First-principles data

| formula | case | theory | remark | result |
|---|---|---|---|---|
| Si(111) surface with H termination | reaction PH3(g) + H* → PH2* + H2(g) (exchange with a surface group; the two bonds swap partners) at a surface Si atom, 1.15 nm² supercell | ωB97M-V//r²SCAN+rVV10 | not checked against measurements | activation barrier (from the adsorbed state) 2.47 eV; transition-state energy (relative to the separated reactants) 2.31 eV; reverse barrier (from the adsorbed products) 2.61 eV; overall barrier (largest rise from any state to a later one, desorption included) 2.47 eV |
| OH-terminated amorphous SiO₂ (4.1 OH nm⁻²) | etch step (*O)3SiF + MeOH(g) → (*O)2SiF(OCH3) + *OH (MeOH breaking the Si-O back bond), cleavage of the 1.63 Å bond of the Si initially coordinated by F at 1.58 Å and O at 1.60, 1.61 and 1.63 Å, cell area 1.45 nm² | r²SCAN+rVV10 | this method missed its lab check on barriers; one patch of a glass that a learned potential made; one site of one small amorphous model; the reference surface relaxed to a lower form; the surface is metastable, as it has a lower form | activation barrier (from the adsorbed state) 1.42 eV; transition-state energy (relative to the separated reactants) 0.75 eV; reverse barrier 1.92 eV |